DFT results

When Ti on Zn's site in ZnInGaO4 [R3m] (ordered model, charge +2, no free-carrier scattering, 1e20 defects/cm³, averaged over directions) is calculated with r²SCAN + T-matrix and Boltzmann transport (remark: this method missed its lab check on dopants that give free carriers; the defect's scattering is probably a little low; the real, disordered material conducts heat much less well), the lattice thermal conductivity at 300 K (with only the defect's force-constant change) is 21.7 W/(m K). We ran PBEsol (partly with r²SCAN force constants) + T-matrix and Boltzmann transport on a F dopant on a P site (F_{P}) in zinc-blende boron monophosphide (neutral, F relaxed off-center) (remark: the same calculation in r2SCAN missed its lab check; from a small supercell, whose images affect the defect strongly) and found that its lattice thermal conductivity at 300 K (1e17 defects/cm³) is 491 W/(m K), its lattice thermal conductivity at 300 K (1e18 defects/cm³) is 457 W/(m K), its lattice thermal conductivity at 300 K (1e19 defects/cm³) is 323 W/(m K), its lattice thermal conductivity at 300 K (1e20 defects/cm³) is 138 W/(m K) and its lattice thermal conductivity at 300 K (1e21 defects/cm³) is 47.1 W/(m K). We ran HSE06 (partly with r²SCAN force constants) + T-matrix and Boltzmann transport on P on Si's site in 4H-SiC [P63mc] (4H polytype, quasi-cubic (k) Si site, charge +1, no free-carrier scattering, averaged over directions) (remark: the same calculation in r2SCAN missed its lab check on dopants that give free carriers; the defect's scattering is probably a little low) and found that its lattice thermal conductivity at 300 K (1e17 defects/cm³) is 472 W/(m K), its lattice thermal conductivity at 300 K (1e18 defects/cm³) is 471 W/(m K), its lattice thermal conductivity at 300 K (1e19 defects/cm³) is 469 W/(m K), its lattice thermal conductivity at 300 K (1e20 defects/cm³) is 452 W/(m K) and its lattice thermal conductivity at 300 K (1e21 defects/cm³) is 359 W/(m K). We ran HSE06 (partly with r²SCAN force constants) + T-matrix and Boltzmann transport on a C dopant on an In site (C_{In}) in cubic indium monoarsenide [F-43m] ([defect] = 1×10²⁰ cm⁻³, q = +1, ignoring scattering from mobile carriers) (remark: the same calculation in r2SCAN missed its lab check on dopants that give free carriers; the defect's scattering is probably a little low; from a small supercell, whose images affect the defect strongly) and found that its lattice thermal conductivity at 300 K (with only the defect's force-constant change) is 18.2 W/(m K). We ran PBEsol (partly with r²SCAN force constants) + T-matrix and Boltzmann transport on Si on N's site in wurtzite GaN [P63mc] (charge -1, no free-carrier scattering, 1e20 defects/cm³, averaged over directions) (remark: the same calculation in r2SCAN missed its lab check on dopants that give free carriers; the defect's scattering is probably a little low; the change in the bonds probably reaches beyond the atoms calculated) and found that its lattice thermal conductivity at 300 K (with only the defect's force-constant change) is 120 W/(m K). We ran r²SCAN + T-matrix and Boltzmann transport on a Re dopant on an Al site (Re_{Al}) in α-aluminum(III) oxide (defect conc. 1E20/cm3, q = +1, 3 unpaired e⁻, directional avg., excl. free-carrier scattering) (remark: this method missed its lab check on dopants that give free carriers; leaves out scattering by the defect's spin or reorientation; may not be converged in the phonon mesh) and found that its lattice thermal conductivity at 300 K (with only the defect's mass change) is 27.9 W/(m K). When a C dopant on an Al site (C_{Al}) in w-aluminium nitride ([defect] = 1×10²⁰ cm⁻³, q = +1, ignoring scattering from mobile carriers) is calculated with HSE06 (partly with r²SCAN force constants) + T-matrix and Boltzmann transport (remark: the same calculation in r2SCAN missed its lab check on dopants that give free carriers; the defect's scattering is probably a little low), the lattice thermal conductivity at 300 K (perpendicular to c) is 247 W/(m K) and the lattice thermal conductivity at 300 K (along c) is 225 W/(m K). When Zn on Ga's site in zinc-blende GaP [F-43m] (charge -1, no free-carrier scattering, 1e20 defects/cm³) is calculated with HSE06 (partly with r²SCAN force constants) + T-matrix and Boltzmann transport (remark: the same calculation in r2SCAN missed its lab check on dopants that give free carriers; the defect's scattering is probably a little low), the lattice thermal conductivity at 300 K (with only the defect's force-constant change) is 91.6 W/(m K).